crystal & space group & system & theory & result \\
\hline
Ta5Nb3Co & Imm2 & - & HSE06 hybrid DFT & E$_{form}$ 0.05 eV per atom \\
monoclinic Sc$_4$FeGa (001) & C2/c, #15 & film thickness 10.6 Å & GGA-PBEsol & electronic density of states near the Fermi level (within about 0.2 eV) 1.103 states/eV per atom \\
tetragonal NbZn$_2$Ga & P4/mmm, #123 & Vac$_{\mathrm{Nb}}$[0] defect, 32-atom simulation cell & r2SCAN meta-GGA & electronic density of states near the Fermi level (within about 0.4 eV) 0.211 states/eV per atom \\
orthorhombic Ru$_2$CoPtAl$_4$ & Cmmm, #65 & Vac$_{\mathrm{Ru}}$[0] defect, 32-atom simulation cell & r2SCAN meta-GGA & mean outward displacement of first-shell atoms from the defect site -0.012 Å; largest displacement of a host atom 0.040 Å \\
orthorhombic MgSc$_5$Cu$_6$ & Immm, #71 & - & r2SCAN meta-GGA & electronic density of states near the Fermi level (within about 0.4 eV) 0.638 states/eV per atom \\
trigonal Sc$_3$NiAu$_2$ & P-3m1, #164 & - & SevenNet-0 (machine-learned potential) & E$_{form}$ -0.71 eV per atom \\
cubic ZnTa$_2$N$_4$ & Fd-3m, #227 & S$_{\mathrm{N}}$ defect, on 1 of 32 sublattice sites & HSE06 hybrid DFT & calculated maximum gap around the Fermi energy 1.345 eV; calculated electronic gap between occupied and empty levels 0.000 eV \\
monoclinic RbBS$_3$ (001) & P2$_1$/c, #14 & film thickness 11.2 Å & HSE06 hybrid DFT & E$_{vac}$ − E$_{VBM}$ 5.44 eV \\